## TiVGe in #139
WC results
average DOS within approximately ±0.2 eV of the Fermi level: 0.584 states/eV per atom